DFT results

In in place of one Si atom in the top plane of the Si-terminated tetragonal MoSi2(112) surface was studied in BEEF-vdW on rescaled rev-vdW-DF2 geometries (remark: the same calculation in rev-vdW-DF2 missed its lab check on pure metals), where its E_subst for In replacing Si, with μ(In) = E(InH₃, gas) − (3/2)E(H₂, gas) and μ(Si) = E(solid Si) per atom equals -2.14 eV and its segregation energy E_seg with respect to the same type of site at a depth of 4.4 Å (negative if this site is favoured) equals -2.52 eV.
Within r2SCAN+rVV10 on rescaled rev-vdW-DF2 geometries, Cu substituting for one Al atom in the first atomic layer of Al-terminated γ-TiAl(110) (indices given with respect to the four-atom unit cell) (remark: the same calculation in rev-vdW-DF2 missed its lab check on pure metals; the slab may have a lower magnetic state) is found to have a Cu_Al defect formation energy with chemical potentials from solid Cu and solid Al of 0.79 eV and a segregation energy E_seg with respect to the same type of site at a depth of 5.5 Å (negative if this site is favoured) of -0.07 eV.
Within BEEF-vdW on rescaled rev-vdW-DF2 geometries, Mg in place of one Si atom 0.6 Å below the Ni-terminated δ-Ni2Si(100) surface (axes b < a < c) (remark: the same calculation in rev-vdW-DF2 missed its lab check on pure metals; the clean slab may be magnetic) is found to have a Mg_Si defect formation energy with chemical potentials from solid Mg and solid Si of 1.26 eV.
Within BEEF-vdW on rescaled rev-vdW-DF2 geometries, Ni in place of one Rh atom 2.2 Å below the stepped Rh(211) surface (remark: the same calculation in rev-vdW-DF2 missed its lab check on pure metals) is found to have a ΔE_subst with ferromagnetic Ni(s) as source and Rh(s) as sink of 0.06 eV and a segregation energy E_seg with respect to the same type of site at a depth of 4.5 Å (negative if this site is favoured) of -0.14 eV.